formula	system	theory	remark	result
SiCl2* dissociation to SiCl* + Cl* at the (110) surface of molybdenum	-	harmonic transition-state theory on RPBE//rev-vdW-DF2	further bonds break past the saddle	log10 of the forward rate constant in s⁻¹ (200 °C) 12.3; log10 of the forward rate constant in s⁻¹ (300 °C) 12.3; log10 of the forward rate constant in s⁻¹ (400 °C) 12.4; log10 of the backward rate constant in s⁻¹ (300 °C, per site at unit coverages) -0.2; log10 of the reaction probability per collision from the gas (300 °C) 0.0
C2H2* dissociation to CHC* + H* at the (0001) surface of ruthenium	-	harmonic transition-state theory on rev-vdW-DF2	this method missed its lab check on barriers	log10 of the forward rate constant in s⁻¹ (200 °C) 7.3; log10 of the forward rate constant in s⁻¹ (300 °C) 8.3; log10 of the forward rate constant in s⁻¹ (400 °C) 9.1; log10 of the backward rate constant in s⁻¹ (300 °C, per site at unit coverages) 6.8; log10 of the reaction probability per collision from the gas (300 °C) 0.0
reaction CH3C(CH2)CH2* → tmm* + H* on Mo/N-terminated β-Mo2N(001)	tmm: trimethylenemethane	harmonic transition-state theory on optB88-vdW//rev-vdW-DF2	the same calculation in rev-vdW-DF2 missed its lab check on barriers	log10 of the forward rate constant in s⁻¹ (200 °C) 9.9; log10 of the forward rate constant in s⁻¹ (300 °C) 10.4; log10 of the forward rate constant in s⁻¹ (400 °C) 10.7
AlH3Br(ads) → AlH2Br(ads) + H(ads) on Al-terminated Al3Ta(110)	-	harmonic transition-state theory on r2SCAN+rVV10//rev-vdW-DF2	the same calculation in rev-vdW-DF2 missed its lab check on barriers	log10 of the forward rate constant in s⁻¹ (200 °C) 10.8; log10 of the forward rate constant in s⁻¹ (300 °C) 11.2; log10 of the forward rate constant in s⁻¹ (400 °C) 11.6; log10 of the backward rate constant in s⁻¹ (300 °C, per site at unit coverages) 12.2
SiF(CH3)2* dissociation to Si(CH3)2* + F* at the (111) surface of iridium	-	harmonic transition-state theory on optB88-vdW//rev-vdW-DF2	the same calculation in rev-vdW-DF2 missed its lab check on barriers	log10 of the forward rate constant in s⁻¹ (200 °C) -1.2; log10 of the forward rate constant in s⁻¹ (300 °C) 1.3; log10 of the forward rate constant in s⁻¹ (400 °C) 3.0; log10 of the backward rate constant in s⁻¹ (300 °C, per site at unit coverages) 10.2
AlHF2(ads) → AlF2(ads) + H(ads) on Al-terminated RuAl(100)	-	harmonic transition-state theory on r2SCAN+rVV10//rev-vdW-DF2	the same calculation in rev-vdW-DF2 missed its lab check on barriers	log10 of the forward rate constant in s⁻¹ (200 °C) -1.0; log10 of the forward rate constant in s⁻¹ (300 °C) 1.5; log10 of the forward rate constant in s⁻¹ (400 °C) 3.3; log10 of the backward rate constant in s⁻¹ (300 °C, per site at unit coverages) 10.1; log10 of the reaction probability per collision from the gas (300 °C) 0.0
the reaction PH3* → PH2* + H* on Al/Ir-terminated IrAl(110)	-	harmonic transition-state theory on rev-vdW-DF2	this method missed its lab check on barriers	log10 of the forward rate constant in s⁻¹ (200 °C) 8.9; log10 of the forward rate constant in s⁻¹ (300 °C) 9.4; log10 of the forward rate constant in s⁻¹ (400 °C) 9.8; log10 of the backward rate constant in s⁻¹ (300 °C, per site at unit coverages) 2.3; log10 of the reaction probability per collision from the gas (300 °C) 0.0
H atom transfer from adsorbed SiHBr3 to the Si-terminated (112) surface of tetragonal MoSi2, leaving SiBr3*	-	harmonic transition-state theory on RPBE//rev-vdW-DF2	the reactant is unbound in this method, so this means little	log10 of the forward rate constant in s⁻¹ (200 °C) 7.1; log10 of the forward rate constant in s⁻¹ (300 °C) 8.0; log10 of the forward rate constant in s⁻¹ (400 °C) 8.7